bare, siloxane-bridged (0001) surface of α-quartz SiO₂, reaction GaMe3 → GaMe2* + Me* (dissociative adsorption), 1.44 nm² cell
functional: HSE06-D3(BJ)//r2SCAN+rVV10
remark: not checked against measurements
reactant adsorption energy (negative if bound): -0.56 eV